Simulation summary

r²SCAN gives orthorhombic Nb$_{14}$WPd in Cmmm a theoretical bandgap of 0.00 eV.